According to DFT-PBEsol, monoclinic Cd3SeTe2 (space group Cm) (uniaxial [001] strain of +1%, laterally clamped) has a ΔE vs. the undeformed cell of 0.348 meV atom⁻¹ and a uniaxial stress (+ tensile, − compressive) of 0.546 GPa.
At the SevenNet-0 (machine-learned potential) level, epsilon-tantalum nitride (space group P-62m) (-3% (0001) biaxial strain, out-of-plane dimension fixed) shows a ΔE vs. the undeformed cell of 43.02 meV atom⁻¹ and a mean in-plane stress σ∥ (positive = tensile) of -21.34 GPa.
According to MACE-MPA-0 (machine-learned potential), ZrTi3N4 (space group C2/m) (+3% biaxial strain in the (010) plane) has a ΔE vs. the undeformed cell of 23.53 meV atom⁻¹ and a mean in-plane stress σ∥ (positive = tensile) of 11.77 GPa.
At the GFN1-xTB (tight binding) level, GaAl4PAs4 (space group R3m) (-1% biaxial strain in the (0001) plane) shows a ΔE vs. the undeformed cell of 1.929 meV atom⁻¹ and a mean in-plane stress σ∥ (positive = tensile) of -1.421 GPa.
According to PET-OMAD-S+D3(BJ) (machine-learned potential), zinkosite (zinc sulfate) (uniaxial strain ε = +0.8% along [010]) has a ΔE vs. the undeformed cell of 0.214 meV atom⁻¹ and a uniaxial stress (+ tensile, − compressive) of 0.730 GPa.
At the optB88-vdW level, Ga4TeSeS2 (space group P3m1) (+2% uniaxial strain along [1-100]) shows a ΔE vs. the undeformed cell of 2.179 meV atom⁻¹ and a uniaxial stress (+ tensile, − compressive) of 1.468 GPa.
At the MEAM (force field) level, hexagonal iron palladium (space group P63/mmc) (+2% (0001) biaxial strain, out-of-plane dimension fixed) shows a ΔE vs. the undeformed cell of 13.91 meV atom⁻¹ and a mean in-plane stress σ∥ (positive = tensile) of 7.646 GPa.
According to PET-OMAD-S (machine-learned potential), orthorhombic ordered Sc0.75Al0.25N (space group Cmmm) (+0.8% biaxial strain parallel to (001)) has a ΔE vs. the undeformed cell of 1.987 meV atom⁻¹ and a mean in-plane stress σ∥ (positive = tensile) of 3.752 GPa.
According to DFT-PBE, triclinic ordered Zr0.25Ti0.75O2 (space group P1) (-1% biaxial strain parallel to (001)) has a ΔE vs. the undeformed cell of 1.695 meV atom⁻¹ and a mean in-plane stress σ∥ (positive = tensile) of -2.014 GPa.
According to rigid-ion Morse (force field), cubic barium stannate (space group Pm-3m) (uniaxial strain ε = -0.5% along [111]) has a ΔE vs. the undeformed cell of 0.266 meV atom⁻¹ and a uniaxial stress (+ tensile, − compressive) of -1.213 GPa.
At the Tersoff (force field) level, SiC3 (space group Imm2) (+1% uniaxial strain along [100]) (remark: doubtful: it relaxed to a cell whose proportions differ from the given one's by over 8%) shows a ΔE vs. the undeformed cell of 15.99 meV atom⁻¹ and a uniaxial stress (+ tensile, − compressive) of 50.42 GPa.
At the CHGNet 0.3.0 (machine-learned potential) level, half-Heusler TiPtSn (-1.5% biaxial strain parallel to (001)) shows a ΔE vs. the undeformed cell of 1.090 meV atom⁻¹ and a mean in-plane stress σ∥ (positive = tensile) of -0.672 GPa.
According to PET-OMat-S (machine-learned potential), tetragonal FeCo3Ni3Ge (space group P4mm) (uniaxial strain ε = -2.4% along [100]) has a ΔE vs. the undeformed cell of 2.445 meV atom⁻¹ and a uniaxial stress (+ tensile, − compressive) of -2.816 GPa.
According to PET-OMat-S (machine-learned potential), rhombohedral Au5Sb (space group R32) (-1.6% biaxial strain parallel to (0001)) has a ΔE vs. the undeformed cell of 2.314 meV atom⁻¹ and a mean in-plane stress σ∥ (positive = tensile) of -1.476 GPa.
At the MACE-MPA-0 (machine-learned potential) level, trigonal MnFe2 (space group P-3m1) (+1.5% (0001) biaxial strain, out-of-plane dimension fixed) shows a ΔE vs. the undeformed cell of 4.923 meV atom⁻¹ and a mean in-plane stress σ∥ (positive = tensile) of 4.650 GPa.
According to PET-OMAD-S (machine-learned potential), Au3Cu (space group Pm-3m) (+2% uniaxial strain along [001]) has a ΔE vs. the undeformed cell of 1.426 meV atom⁻¹ and a uniaxial stress (+ tensile, − compressive) of 1.513 GPa.